NbNiRhGa [I-4m2] was studied in r2SCAN, where its density of states at the Fermi level equals 0.16 per eV per atom.
Within r2SCAN, CuInGa [P42/mmc, No. 131] is found to have a density of states at the Fermi level of 0.31 per eV per atom.